Calculated properties

Compound; Symmetry; Functional; Mean bond length between the Nb site and its 10 nearest neighbours [Å]
zirconium tantalum niobium silicide (ZrTaNbSi6); P2; r²SCAN; 2.734